Computed values

Crystal  Symmetry  System  Method  Valence band maximum below the vacuum level [eV]
SrY2F8  No. 5  (001)-oriented surface, 5.1 Å film  DFT (r2SCAN)  8.64
Ca2AlBiO6  No. 14  (010)-oriented surface, 8.4 Å film  hybrid DFT (HSE06)  6.76